DFT results

crystal & space group & theory & bulk elastic modulus [GPa] \\
\hline
ZnAgYCa & F-43m & PET-MAD-S 1.6 (machine-learned potential) & 51 \\
YZnSbS & R-3m & HSE06+D3(BJ) & 70 \\
Sc2TiAlN & P4/mmm & GGA-PBEsol & 132 \\
SnInPdBa & R3m & GGA-PBEsol & 51 \\
K2PdS2 & Cmc21 & revPBE0 & 33 \\
Ca2BiSbO6 & C2/m & GGA-PBEsol & 135 \\
BaAlSnH & P3m1 & GGA-PBEsol & 43 \\
AlGaSrS4 & P4/nbm & GGA-PBEsol & 39 \\